Simulation summary

formula	method	calculated bandgap [eV]	measured
hexagonal Ge2Sb2Te5	GW (G0W0 from PBE)	0.35	optical gap 0.5 eV (hexagonal)